α-quartz SiO₂, interstitial iron atom, N↑ − N↓ equivalent to 3 μB at q = -1 and 2 μB at q = -2, higher-lying local minimum at q = -2 by HISS (remark: one vibration describes it poorly; from an extrapolated curve; such values missed their lab check) => Huang–Rhys factor on the q = -2 potential energy surface, starting from the q = -1 structure 92
monoclinic HfO₂ (P2₁/c), hafnium-site ruthenium, μ_tot(q = -2) = 0 μB, μ_tot(q = -3) = 1 μB by HISS (remark: a lower electronic state was found; one charge is never the lowest (negative U); one vibration describes it poorly; from an extrapolated curve; such values missed their lab check) => Huang–Rhys factor on the q = -3 potential energy surface, starting from the q = -2 structure 86